First-principles data

Crystal	Space group	Functional	Remark	Magnetization M [μB per atom]
Fe2Pt3Al	P4/mmm	r2SCAN	the magnetic order is undecided	0.00